DFT results

Crystal, Symmetry, Theory, Result
RbHS, P21/m, DFT-PBEsol, static k value 7
TiV2TaC4, Pmm2, DFT (r2SCAN), formation energy -0.7 eV/atom